GGA-PBEsol predicts that the band of the O-H stretch of weakly hydrogen-bonded OH bonded to Si (the higher in wavenumber of 2 such; 2 modes per cell) at the reacting site before the step O-SiMe3* + WF6 → O-WF5* + SiMe3F (earlier: SiMe3(NMe2) binds at O-H and loses NMe2 as HNMe2) on α-cristobalite SiO2(101) with 4.9 single silanols per nm² (1.6 nm² cell) (remark: not checked against measurements) has an infrared intensity (per cell, field normal to the surface) of 0.4 km/mol.